{"compound": "LiCuCO3", "space_group": "Cmcm", "method": "r2SCAN+rVV10 with independent particles and HSE06's gap, at long wavelengths", "static birefringence Δn (IPA)": 0.233, "static refractive index in the independent-particle approximation": 1.87}
{"compound": "TaI2Br2", "space_group": "Immm", "method": "r2SCAN with independent particles and optB86b-vdW's gap, at long wavelengths", "static birefringence Δn (IPA)": 0.271, "static refractive index in the independent-particle approximation": 2.70}